DFT results

crystal	symmetry	case	functional	remark	top optical phonon [cm⁻¹]
Al2B2P3As	P3m1	sheared by +1.5% between the [0001] and [11-20] axes	PBEsol	without LO-TO splitting	711